compound  symmetry  case  method  remark  result
cubic HgTm  No. 221  (1 1 0) surface plane, 5.2 Å slab  optPBE-vdW  -  net magnetic moment μ 0.61 Bohr magnetons per atom
TaSn2PtSe8  Pm  sheet, 2 layers  HSE06+D3(BJ)  -  calculated band gap Eg 0.00 eV
MnAl  Pm-3m  As substituting for Al, 1 in 16  PET-OMat-S (machine-learned potential)  -  energy of substitution 0.71 eV
NbCoAl  Pnma  (100) surface, 6.0 Å film  MACE-MPA-0 (machine-learned potential)  -  γ_surf 2.21 J/m2
rhombohedral Pd4W  No. 166  (10-11) surface plane, 4.8 Å slab  HSE12s  -  calculated band gap Eg 0.00 eV
Ti4Al3  -  (0001) film, about 11 Å thick, with Ga for the outermost Al  r2SCAN meta-GGA  doubtful  net magnetic moment μ 0.32 Bohr magnetons per atom
tetragonal AgBaSb  No. 109  (1 0 0) surface plane, 4.7 Å slab  HSE06 hybrid DFT  doubtful: it includes the strain energy of another functional's geometry  γ_surf 0.57 J/m2
monoclinic Ga2In2La3  No. 12  -  r2SCAN meta-GGA  -  shortest nearest-neighbor distance 2.529 Å
orthorhombic Cu5Pt6Sb  No. 71  -  DFT (PBEsol)  -  bulk modulus 215 GPa
tetragonal Zn5Hf4Mg  No. 123  (1 1 0) surface plane, 4.6 Å slab  r2SCAN meta-GGA  -  γ_surf 1.66 J/m2
trigonal Al3In3PSb5  No. 156  neutral antisite phosphorus on the aluminum sublattice (site 2 of 3), calculated in a cell of 36 atoms  r2SCAN meta-GGA  -  mean outward relaxation of the nearest neighbours around the defect 0.035 Å; maximum atomic displacement in the host lattice 0.048 Å
cubic FeAgRb2F6  No. 225  -  mBEEF  not the ground state  maximum site-projected spin moment 4.242 μB
monoclinic InMoO4  No. 14  nitrogen atom occupying an oxygen lattice site (site 1 of 4), 1-in-32 replacement  HSE06 hybrid DFT  -  lattice parameter a 7.526 Å; lattice constant b 5.211 Å; unit-cell parameter c 7.473 Å; average bond length at the dopant site (3 nearest neighbors) 2.036 Å; per-atom volume change ΔV/V0 0.362 %
Sc4Ga3Si  Pmm2  Ge substituting for Si, 1 in 4  PET-OMat-S (machine-learned potential)  -  energy of substitution -0.12 eV
monoclinic ZnTlCl3  No. 12  neutral chlorine vacancy (1-fold site), 30 atoms per supercell, pure elements as reference  HSE06 hybrid DFT  doubtful: it includes the strain energy of another functional's geometry  E_f 3.41 eV
Co6Pd  I4/mmm  -  DFT (PBEsol)  -  bulk modulus 233 GPa
γ-trititanium pentoxide  -  selenium atom occupying an oxygen lattice site (site 1 of 3), 1-in-20 replacement  HSE06 hybrid DFT  doubtful: it includes the strain energy of another functional's geometry  energy of substitution 5.61 eV
monoclinic Ag2Te2S  No. 12  (0 1 0) surface plane, 8.5 Å slab  vdW-DF2  -  electron work function 5.27 eV
Zr2Pd9Cu  P4/mmm  -  r2SCAN meta-GGA  -  lattice parameter a 3.977 Å; unit-cell parameter c 11.72 Å
SnTiZrS6  -  neutral antisite zirconium on the tin sublattice in a sheet, calculated in a cell of 36 atoms  r2SCAN meta-GGA  doubtful  valence band maximum below the vacuum level 6.75 eV
cubic AlNiRuTi  No. 216  manganese atom occupying a nickel lattice site, 1-in-8 replacement  rev-vdW-DF2  doubtful: it includes the strain energy of another functional's geometry  energy of substitution -0.17 eV
monoclinic AlZnAuTi  No. 10  -  HSE06 hybrid DFT  -  density of electronic states g(E) within roughly 0.4 eV on either side of the Fermi level 0.445 states/eV per atom
tetragonal ZnSc2La  No. 123  -  HSE06 hybrid DFT  -  density of electronic states g(E) within roughly 0.4 eV on either side of the Fermi level 0.862 states/eV per atom
MnBeSe2  P-4m2  -  r2SCAN meta-GGA  -  Debye characteristic temperature from elastic data 304.1 K